Simulation summary

crystal, system, method, isotropic ¹⁷O HFCC [MHz], anisotropic ¹⁷O hyperfine coupling constant b (A∥ = a + 2b) [MHz], e²qQ/h for ¹⁷O [MHz], ηQ, Voronoi atomic spin population ρ [electrons], integrated s spin density inside the atomic PAW sphere [electrons]
baddeleyite-type HfO2, "carbon interstitial defect (C_i), charge +1, spin 1/2, about C1 symmetry, nucleus: O with 4 Hf at 2.08 to 2.24 Å, 2.54 Å from the atom with the most spin", HSE06, -18.0, -3.09, -1.06, 0.43, 0.021, 0.002